Calculated properties

formula  system  method  remark  first VDE of the corresponding monoanion [eV]
gaseous SeMe(OSiMe3)  name: methyl(trimethylsiloxo)selenium  CCSD(T)//ωB97X-D3(BJ)  not checked against measurements; spin-contaminated  2.60